DFT results

HSEsol run on Co2Ni3 (I4/mmm) (remark: doubtful: the cells may be in different spin or electronic states, so their differences needn't come from the stated change) finished: magnetic moment = 1.21 μB per atom
HSE12s run on tetragonal Ni8 Sb1 (I4/mmm, tetragonal) finished: magnetic moment = 0.73 μB per atom